Calculated properties

rev-vdW-DF2 predicts that tetragonal SrPbF4 in #129 has an average volume per atom of 16.5 Å³/atom.
EAM (force field) predicts that orthorhombic CoCuAl in #74 (at a pressure of 4 GPa) has an average volume per atom of 13.3 Å³/atom.